Computed values

Formula & Case & Functional & Remark & Molecular adsorption energy, E(surface + molecule) − E(surface) − E(molecule) [eV] \\
\hline
amorphous SiO₂ after drying, with exposed, strained Si and a free OH coverage of 1.4 per nm² & tricarbonyl(trimethylenemethane)ruthenium adsorbed on a full inhibitor layer of aniline (bound by aniline → C6H6N* + H*; 1.4 per nm²), less one molecule per cell,, A = 1.45 nm² per cell & ωB97M-V//r2SCAN+rVV10 & not checked against measurements; one patch of a glass that a learned potential made; the slab has a lower form & -0.71 \\
clean W(110) surface & HfCl4 adsorbed on a full inhibitor layer of 1-hexene (bound by BuCHCH2 → C6H11* + ½ H2; 3.4 per nm²), A = 1.48 nm² per cell & optB88-vdW//r2SCAN+rVV10 & not checked against measurements & -0.66 \\
F-terminated amorphous Al₂O₃ (7.2 F nm⁻²) & RuO4 adsorbed, A = 1.11 nm² per cell & HSE06-D3(BJ)//r2SCAN+rVV10 & not checked against measurements; one patch of a glass that a learned potential made; the slab has a lower form & -0.91 \\
bare TiN(100) slab & tricarbonyl(trimethylenemethane)ruthenium adsorbed on a full inhibitor layer of butylphosphonic acid (bound by BuPO3H2 → PC4H10O3* + ½ H2; 5.6 per nm²), less one molecule per cell,, A = 1.78 nm² per cell & rev-vdW-DF2//r2SCAN+rVV10 & not checked against measurements & -0.44 \\
bare C54-TiSi2(001) & MoCl5 adsorbed on a full inhibitor layer of acetylacetone (enol) (bound by Hacac → C5H7O2* + H*; 2.6 per nm²), less one molecule per cell,, 1.57 nm² cell & rev-vdW-DF2//r2SCAN+rVV10 & not checked against measurements; includes a rearrangement of the surface; the slab has a lower form & -5.26 \\
β-Si₃N₄(0001) surface with OH and NH densities of 6.0 and 6.0 nm⁻², respectively & bis(ethylcyclopentadienyl)ruthenium adsorbed on a full inhibitor layer of (dimethylamino)trimethylsilane (bound by SiMe3(NMe2) + H* → SiC3H9* + C2H7N; 2.0 per nm²), A = 1.50 nm² per cell & ωB97M-V//r2SCAN+rVV10 & not checked against measurements; the slab has a lower form & -0.74 \\
clean Ru(0001) surface & triethylaluminium adsorbed, A = 1.01 nm² per cell & rev-vdW-DF2//r2SCAN+rVV10 & this method missed its lab check on desorption & -2.44 \\
amorphous HfO2 with 6.7 OH per nm² & acetic acid adsorbed, 1.19 nm² cell & r2SCAN+rVV10 & not checked against measurements; one patch of a glass that a learned potential made & -1.33 \\